compound & space group & functional & result \\
\hline
Sc$_{2}$ZrP$_{2}$ & P4/mbm & DFT-r2SCAN & average Bader volume of Sc 11.3 Å3; average Bader volume of Zr 19.9 Å3; average Bader volume of P 24.2 Å3 \\
AlHf4S8 & F-43m & DFT-r2SCAN & average Bader volume of Al 5.8 Å3; average Bader volume of Hf 12.8 Å3; average Bader volume of S 26.8 Å3 \\
KIn$_{2}$CrCl$_{6}$ & P2$_{1}$/c & r²SCAN+U+rVV10 & average Bader volume of K 21.0 Å3; average Bader volume of In 30.1 Å3; average Bader volume of Cr 9.2 Å3; average Bader volume of Cl 30.0 Å3 \\
Y$_{2}$InAs & Cmcm & r²SCAN+rVV10 & average Bader volume of Y 17.2 Å3; average Bader volume of In 34.3 Å3; average Bader volume of As 36.1 Å3 \\
La$_{6}$ZnSb$_{2}$ & P$\bar{6}$2m & r²SCAN+rVV10 & average Bader volume of La 29.7 Å3; average Bader volume of Zn 30.8 Å3; average Bader volume of Sb 41.9 Å3 \\
Fe$_{5}$IrPt$_{4}$ & Pmmm & DFT-r2SCAN & average Bader volume of Fe 9.8 Å3; average Bader volume of Ir 17.3 Å3; average Bader volume of Pt 17.9 Å3 \\
Ba$_{6}$Ag$_{2}$Al & Immm & DFT-r2SCAN & average Bader volume of Ba 39.7 Å3; average Bader volume of Ag 43.0 Å3; average Bader volume of Al 62.4 Å3 \\
La2NiGaO6 & P21/c & r²SCAN+U & average Bader volume of La 17.2 Å3; average Bader volume of Ni 7.4 Å3; average Bader volume of Ga 6.7 Å3; average Bader volume of O 11.4 Å3 \\
YAu2Ga & P63/mmc & DFT-r2SCAN & average Bader volume of Y 14.9 Å3; average Bader volume of Au 24.3 Å3; average Bader volume of Ga 17.1 Å3 \\
UBa2Rb3Te6 & C2/m & r²SCAN+rVV10 & average Bader volume of Rb 31.2 Å3; average Bader volume of Ba 29.7 Å3; average Bader volume of U 22.4 Å3; average Bader volume of Te 55.4 Å3 \\
silver bismuthate & Cmmm & DFT-r2SCAN & average Bader volume of Ag 17.6 Å3; average Bader volume of Bi 15.9 Å3; average Bader volume of O 13.6 Å3 \\
NiRu3P4 & Pm & DFT-r2SCAN & average Bader volume of Ni 10.3 Å3; average Bader volume of Ru 13.7 Å3; average Bader volume of P 13.7 Å3 \\
YMgAgGa & F-43m & DFT-r2SCAN & average Bader volume of Y 16.2 Å3; average Bader volume of Mg 6.8 Å3; average Bader volume of Ag 29.1 Å3; average Bader volume of Ga 30.1 Å3 \\
CoZnGe & P4/nmm & DFT-r2SCAN & average Bader volume of Co 11.6 Å3; average Bader volume of Zn 12.8 Å3; average Bader volume of Ge 16.8 Å3 \\
Ti$_{4}$Ni$_{15}$Pd & P4/mmm & DFT-r2SCAN & average Bader volume of Ti 8.8 Å3; average Bader volume of Ni 11.9 Å3; average Bader volume of Pd 14.7 Å3 \\
Fe$_{4}$Pd$_{15}$Cu & P4/mmm & DFT-r2SCAN & average Bader volume of Fe 10.7 Å3; average Bader volume of Pd 15.5 Å3; average Bader volume of Cu 11.5 Å3 \\